r²SCAN run on C2N5Nb4Ta3 (P3m1, #156), sulfur replacing nitrogen (site 1 of 5), 6.67% S doping finished: DOS near EF (about ±0.4 eV) = 0.312 states/eV per atom
PBEsol run on In2Ga2N3As (R3m) finished: DOS near EF (about ±0.4 eV) = 0.078 states/eV per atom
r²SCAN run on Ru2Si (Pnma, #62), lead replacing ruthenium (site 2 of 2), on 1 of 16 sublattice sites finished: DOS near EF (about ±0.4 eV) = 0.690 states/eV per atom
r²SCAN+D3(BJ) run on In2Pt3 (P63/mmc, #194), bismuth replacing platinum, on 1 of 24 sublattice sites finished: DOS near EF (about ±0.4 eV) = 0.271 states/eV per atom
PBEsol run on Au2InSb (Pmmn, #59), lead replacing indium, 12.5% Pb doping finished: DOS near EF (about ±0.4 eV) = 0.375 states/eV per atom
SCAN+rVV10 run on Sn4V6Zr (C2/m, #12), neutral vacancy on the tin sublattice (12-fold site), 33-site supercell finished: DOS near EF (about ±0.4 eV) = 0.657 states/eV per atom
BEEF-vdW run on In2Mg9Sn (P4/mmm, #123), silver replacing magnesium (site 1 of 4), on 1 of 36 sublattice sites finished: DOS near EF (about ±0.4 eV) = 0.402 states/eV per atom
HISS run on AlB2-type tantalum diboride (P6/mmm, #191), yttrium replacing tantalum, 12.5% Y doping finished: DOS near EF (about ±0.4 eV) = 0.249 states/eV per atom
HSE06 run on PtV15 (Pm-3m, #221) finished: DOS near EF (about ±0.4 eV) = 1.064 states/eV per atom
optB88-vdW run on niobium metal (Nb) finished: DOS near EF (about ±0.4 eV) = 1.465 states/eV per atom
PBEsol run on Mg2Pt3Si (R-3m, #166), calcium replacing magnesium, on 1 of 8 sublattice sites finished: DOS near EF (about ±0.4 eV) = 0.279 states/eV per atom
MS-PBEl run on Hf6Ta2Si2GeC (C2) finished: DOS near EF (about ±0.4 eV) = 0.397 states/eV per atom, ΔE_mix vs. Aem2 Hf3TaSiGe and Aem2 Hf3TaSiC = 53.45 meV per atom
HSE06 run on BaGa3In4 (P4/mmm, #123), rubidium replacing barium, on 1 of 4 sublattice sites finished: DOS near EF (about ±0.4 eV) = 0.273 states/eV per atom
PBEsol run on RuRhNi3 (Cm) finished: DOS near EF (about ±0.4 eV) = 1.460 states/eV per atom
OFR2 run on Sr8RhAu2 (C2/m) finished: DOS near EF (about ±0.4 eV) = 0.712 states/eV per atom
PBEsol run on Au3Y4Zn (P4/mmm, #123), neutral vacancy on the zinc sublattice, 32-site supercell finished: DOS near EF (about ±0.4 eV) = 0.754 states/eV per atom
TM run on AcMoGeO6 (P312), neutral Mo interstitial, 27-atom cell finished: DOS near EF (about ±0.4 eV) = 0.345 states/eV per atom, spin polarization ratio near the Fermi energy = 17.34 %, net spin magnetization integrated over the cell = 5.872 μB, largest on-site spin moment = 1.345 μB
r²SCAN+SOC run on Sc3SbSe2 (C2/c), S substituting for Se (site 1 of 2), 1 in 12 finished: DOS near EF (about ±0.4 eV) = 0.510 states/eV per atom
HSE06 run on ZrNbSn (I4/mmm), Sb substituting for Sn, 1 in 10 finished: DOS near EF (about ±0.4 eV) = 0.405 states/eV per atom
PBEsol run on Mn2Pt9Sn (P4/mmm, #123), vanadium replacing manganese, on 1 of 4 sublattice sites finished: DOS near EF (about ±0.4 eV) = 0.726 states/eV per atom, spin polarization ratio near the Fermi energy = 31.04 %, net spin magnetization integrated over the cell = 13.93 μB, largest on-site spin moment = 3.876 μB
HSE06 run on A15 SnTa3, cadmium replacing tin, 25% Cd doping finished: DOS near EF (about ±0.4 eV) = 0.894 states/eV per atom
mTASK run on Au4Bi2Ge (P21/m, #11) finished: DOS near EF (about ±0.4 eV) = 0.349 states/eV per atom
BEEF-vdW run on Au2SrZn2 (I4/mmm, #139), cadmium replacing zinc, 25% Cd doping finished: DOS near EF (about ±0.4 eV) = 0.419 states/eV per atom
PBEsol run on Mo2NbTa (Pmmm, #47), neutral tantalum-on-molybdenum antisite defect (next to 4 Mo and 4 Ta), 32-site supercell finished: DOS near EF (about ±0.4 eV) = 0.731 states/eV per atom